Calculated properties

Rb4CuAgAs2 (C2/m, No. 12) was studied in r2SCAN+rVV10, where its elastic constant C44 equals 6.6 GPa, its elastic constant C55 equals 20.9 GPa, its elastic constant C66 equals 3.3 GPa, its elastic constant C15 equals 0.5 GPa, its elastic constant C25 equals -0.2 GPa and its elastic constant C35 equals -1.7 GPa. Within r2SCAN, ScHfTa2C4 (P2/m, No. 10) is found to have a 3d-projected electron count per Sc site in the occupied bands of 1.8, a 5d-projected electron count per Hf site in the occupied bands of 2.8, a 5d-projected electron count per Ta site in the occupied bands of 3.6, a 2p-projected electron count per C site in the occupied bands of 3.4 and a centroid of the occupied C 2p PDOS (EF = 0) of -3.71 eV. AgMg2SnSe4 (I-42m, No. 121) was studied in r2SCAN+rVV10, where its magnetization M equals 0.10 μB per atom. Ca3Fe2W2O12 (R3m, No. 160) was studied in r2SCAN+U shifted to the HSE06 gap, where its real part of the refractive index at 589 nm with the electric field perpendicular to c equals 2.30 and its refractive index along the c axis at 589 nm equals 2.26. Ca3Y3AgS8 (R-3m, No. 166) was studied in r2SCAN, where its EFG tensor eigenvalue Vzz for Y equals 5.37 ×10²¹ V/m² and its Y quadrupolar asymmetry parameter ηQ equals 0.16. Within r2SCAN, KEr2CuS4 (Cmcm, No. 63) is found to have a conduction-band density-of-states effective mass of 0.95 m_e, an effective density of states in the conduction band at room temperature of 2.3e+19 per cm³, an energy separation to the next conduction band of 0.00 eV, a mh* of 0.92 m_e, an effective hole mass for density of states calculations of 1.3 m_e and an effective valence band density of states (300 K) of 3.5e+19 per cm³. Within r2SCAN, BaFeAgP (P4/nmm, No. 129) is found to have a Weiss temperature of -1010 K. TlVO2(SO4)·3H2O (P2_1, No. 4) was studied in r2SCAN shifted to the HSE06 gap, where its refractive index along the a axis at 589 nm equals 1.77, its RI at 589 nm (along b) equals 1.82 and its n(589 nm, E ⊥ ab) equals 1.90. Pb3MgCl8 (R-3m, No. 166) was studied in r2SCAN+rVV10, where its Bader volume averaged over Pb sites equals 24.5 Å3, its Bader volume averaged over Mg sites equals 5.8 Å3 and its Bader volume averaged over Cl sites equals 32.2 Å3. Sc4IrPt3 (Pmmm) was studied in r2SCAN, where its DOS(EF) (with SOC) equals 0.51 per eV per atom and its E_coh with spin-orbit coupling equals 5.96 eV atom⁻¹. Within r2SCAN, Y2NiCu4Ga3 (P-4m2, No. 115) is found to have a ΔHf of -0.38 eV atom⁻¹. Within HSE06, YbFe2O4 (C2/m, No. 12) is found to have a size of the largest magnetic moment inside any iron atomic sphere of 3.67 μB, a size of the largest magnetic moment inside any ytterbium atomic sphere of 0.98 μB and a size of the largest magnetic moment inside any oxygen atomic sphere of 0.18 μB. CsKSeS (P3m1) was studied in r2SCAN+rVV10, where its S quadrupolar coupling constant CQ (absolute value) equals 46.1 MHz and its highest ν_NQR(S) equals 23.1 MHz. GaSeBr7 (Pc, No. 7) was studied in HSE06, where its calculated min. direct gap equals 3.18 eV and its calculated E_gap with SO coupling equals 3.03 eV. Within r2SCAN, Ba9Y2Si6O24 (R-3, No. 148) is found to have a calculated E_gap of 5.32 eV. IrInGe (Pnma) was studied in r2SCAN, where its unscreened Drude plasma frequency ħω_p equals 4.45 eV, its unscreened plasma energy (minimum over polarisation directions) equals 4.13 eV, its lowest plasmon energy equals 16.94 eV, its solar-weighted absorptance of an optically thick sample equals 43 %, its VLT (10 nm film) equals 28 % and its bandwidth of hyperbolic dispersion equals 0.00 eV.